Calculated properties

Within r2SCAN-L, the francium bismuth fluoride Fr2BiF6 (space group P-3m1, #164) (remark: doubtful: the average over energy may be far from the value at the Fermi level itself, and can even change the other way) is found to have a D(E) averaged from about 0.2 eV below to about 0.2 eV above E_F of 0.584 states/eV per atom.

The (110) surface of Ca-Mg-Y compound CaMg2Y3 (space group P4/mmm, #123) (film thickness 10.6 Å) was studied in HSE06, where its D(E) averaged from about 0.2 eV below to about 0.2 eV above E_F equals 0.976 states/eV per atom.

Within rev-vdW-DF2, the (0001) surface of Rh-Pt compound Rh3Pt (space group P63/mmc, #194) (film thickness 4.4 Å) (remark: doubtful) is found to have a D(E) averaged from about 0.2 eV below to about 0.2 eV above E_F of 1.713 states/eV per atom.

The (100) surface of tantalum niobium germanide Ta2NbGe2 (space group P4/mbm, #127) (film thickness 10.2 Å) was studied in HSE06, where its D(E) averaged from about 0.2 eV below to about 0.2 eV above E_F equals 0.344 states/eV per atom.

The (110) surface of La-Ag-Al compound La3Ag2Al4 (space group C2/m, #12) (film thickness 8.5 Å) was studied in vdW-DF-C09, where its D(E) averaged from about 0.2 eV below to about 0.2 eV above E_F equals 0.821 states/eV per atom.

Within LDA, the (111) surface of L12 YPd3 (space group Pm-3m, #221) (film thickness 11.7 Å) is found to have a D(E) averaged from about 0.2 eV below to about 0.2 eV above E_F of 0.544 states/eV per atom.

Within HSE06, the (10-10) surface of TiNbGe (space group P-62m) (5.9 Å film) is found to have a D(E) averaged from about 0.2 eV below to about 0.2 eV above E_F of 0.891 states/eV per atom.

The (110) surface of SrLaCoH6 (space group F-43m) (5.1 Å film) was studied in PBEsol, where its D(E) averaged from about 0.2 eV below to about 0.2 eV above E_F equals 0.353 states/eV per atom, its spin polarisation near the Fermi level equals 24.63 % and its maximum site-projected spin moment equals 0.060 μB.

Within PBEsol+SOC, the (001) surface of plutonium antimonide PuSb (space group Fm-3m, #225) (film thickness 12.3 Å) is found to have a D(E) averaged from about 0.2 eV below to about 0.2 eV above E_F of 3.631 states/eV per atom, a maximum site-projected spin moment of 4.702 μB and a maximum absolute m_orb over all atomic sites of 3.033 μB.

The (110) surface of cerium silicide CeSi2 (space group I41/amd, #141) (film thickness 7.1 Å) was studied in HSE06, where its D(E) averaged from about 0.2 eV below to about 0.2 eV above E_F equals 0.717 states/eV per atom.

Within HSE06, BaTiRhP2 (space group I-4m2) is found to have a D(E) averaged from about 0.2 eV below to about 0.2 eV above E_F of 0.278 states/eV per atom.

Within r2SCAN+SOC, YMnFeSi2 (space group I-4m2) is found to have a D(E) averaged from about 0.2 eV below to about 0.2 eV above E_F of 0.364 states/eV per atom, a maximum site-projected spin moment of 2.782 μB and a maximum absolute m_orb over all atomic sites of 0.018 μB.

Sr3Mg2Au3Sn (space group Amm2) was studied in N12 (remark: doubtful), where its D(E) averaged from about 0.2 eV below to about 0.2 eV above E_F equals 0.571 states/eV per atom.

The (0001) surface of CrSi2-type TaGe2 (film thickness 6.7 Å) was studied in PBEsol, where its D(E) averaged from about 0.2 eV below to about 0.2 eV above E_F equals 0.948 states/eV per atom.

RuCuAl2 (space group Fm-3m) was studied in HSE06, where its D(E) averaged from about 0.2 eV below to about 0.2 eV above E_F equals 0.315 states/eV per atom and its average Fermi velocity equals 8.735 10⁵ m/s.

Within PBEsol+SOC, CoPtPdNi (space group I-4m2) is found to have a D(E) averaged from about 0.2 eV below to about 0.2 eV above E_F of 1.271 states/eV per atom, a maximum site-projected spin moment of 1.877 μB and a maximum absolute m_orb over all atomic sites of 0.102 μB.

A (001) film of ZrTi3Nb3 (about 15 Å thick (on the ordered crystal's own axes)) was studied in optB88-vdW, where its D(E) averaged from about 0.2 eV below to about 0.2 eV above E_F equals 1.503 states/eV per atom.

Within r2SCAN+SOC, the (010) surface of hafnium titanium silicide HfTiSi (space group Pnma, #62) (film thickness 7.3 Å) is found to have a D(E) averaged from about 0.2 eV below to about 0.2 eV above E_F of 0.985 states/eV per atom.

Within HSE06, the (101) surface of Ag-Cu compound Ag4Cu (space group P4/nmm, #129) (film thickness 11.3 Å) is found to have a D(E) averaged from about 0.2 eV below to about 0.2 eV above E_F of 0.232 states/eV per atom.

Within HSE06+D3(BJ), a sheet of Pd2Te2SeS (space group P3m1) (2 layers) is found to have a D(E) averaged from about 0.2 eV below to about 0.2 eV above E_F of 0.343 states/eV per atom.

The (001) surface of alpha-Sr2CrO4 (space group I4/mmm) (6.3 Å film) was studied in LDA, where its D(E) averaged from about 0.2 eV below to about 0.2 eV above E_F equals 0.444 states/eV per atom, its spin polarisation near the Fermi level equals 88.19 % and its maximum site-projected spin moment equals 1.581 μB.

Within HSE12s, the (110) surface of ordered Ba0.8Sr0.2Zn (space group P4/mmm, #123) (film thickness 8.4 Å) is found to have a D(E) averaged from about 0.2 eV below to about 0.2 eV above E_F of 0.816 states/eV per atom.

Within HLE17, the (100) surface of molybdenum chromium carbide Mo3CrC4 (space group Imm2, #44) (film thickness 4.3 Å) is found to have a D(E) averaged from about 0.2 eV below to about 0.2 eV above E_F of 0.626 states/eV per atom.

Within optB88-vdW, the (100) surface of strontium magnesium platinum germanide SrMg2PtGe (space group I4mm, #107) (film thickness 8.8 Å) is found to have a D(E) averaged from about 0.2 eV below to about 0.2 eV above E_F of 0.548 states/eV per atom.

Within PBEsol, the Pd-Ni compound Pd4Ni (space group I4/mmm, #139) (remark: doubtful: two programs disagree under PBEsol) is found to have a D(E) averaged from about 0.2 eV below to about 0.2 eV above E_F of 1.638 states/eV per atom.

the Sc-Ru-Pt compound Sc3RuPt2 (space group P-3m1, #164) was studied in r2SCAN+SOC, where its D(E) averaged from about 0.2 eV below to about 0.2 eV above E_F equals 0.582 states/eV per atom.

The (100) surface of Ca-Zn compound Ca2Zn3 (space group P4/mbm, #127) (film thickness 10.6 Å) was studied in PBEsol (remark: doubtful), where its D(E) averaged from about 0.2 eV below to about 0.2 eV above E_F equals 0.677 states/eV per atom.

The (010) surface of strontium silver aluminum silicide SrAgAl2Si (space group Imm2, #44) (film thickness 10.9 Å) was studied in v2-sregTM, where its D(E) averaged from about 0.2 eV below to about 0.2 eV above E_F equals 0.369 states/eV per atom.

The (100) surface of BaPd2Sn2 (space group P4/nmm) (4.7 Å film) was studied in HSE06, where its D(E) averaged from about 0.2 eV below to about 0.2 eV above E_F equals 0.499 states/eV per atom.

the Ta-Al compound TaAl (space group P63/mmc, #194) was studied in HISS, where its D(E) averaged from about 0.2 eV below to about 0.2 eV above E_F equals 0.308 states/eV per atom and its average Fermi velocity equals 7.937 10⁵ m/s.

the V-Mo-Ir compound V4MoIr5 (space group P4/mmm, #123) was studied in r2SCAN, where its D(E) averaged from about 0.2 eV below to about 0.2 eV above E_F equals 0.927 states/eV per atom.

A (11-20) film of KYbS2 (about 8 Å thick, with Na for the outermost K) was studied in PBEsol (remark: 4f levels left out), where its D(E) averaged from about 0.2 eV below to about 0.2 eV above E_F equals 3.257 states/eV per atom.